Calculations on the (1 0 0) trirutile CoSb2O6 surface (7.0 Å film) with PBEsol yield a mean nearest-neighbor separation of 1.963 Å, an extent of the slab's atomic coordinates along the surface normal of 6.664 Å and a shortest nearest-neighbor distance of 1.929 Å.

Calculations on PbSn3SeS3 (P4/mmm) with PBEsol yield a Hill shear modulus of 31.52 GPa, an E_VRH of 80.57 GPa, a highest Γ-point phonon frequency of the simulation cell of 145.8 cm^-1, a Poisson's ratio (Hill) of 0.278, a longitudinal wave speed cL in a polycrystal of 4.080 km/s and a transverse sound velocity vt of the polycrystalline aggregate of 2.262 km/s.

Calculations on a sheet of 3R-NbS2 (2 layers) with LDA (VWN) yield a DOS within ~0.2 eV of EF of 0.846 states/eV per atom.

Calculations on WNbCN (P3m1) with PBEsol yield a mean atomic volume of 10.5 Å3/atom.

Calculations on a neutral Mo vacancy defect (VMo) in MoSi3C4 (P3m1) (32-atom cell) with LDA (remark: doubtful: the average over energy may be far from the value at the Fermi level itself, and can even change the other way) yield a DOS within ~0.4 eV of EF of 0.230 states/eV per atom.

With PBEsol, we obtain for a (010) film of ordered Ta0.5Nb0.5 (about 14 Å thick ({110} on the underlying cubic axes), with Hf for the outermost Nb) a calculated electronic band gap of 0.00 eV.

With PBEsol, we obtain for a sheet of PtTe2 an EA of 4.10 eV.

With HSE06, we obtain for a sheet of ZnI2 a calculated largest energy gap near the Fermi level of 3.900 eV and a calculated energy separation between the highest filled and lowest empty states of 3.900 eV.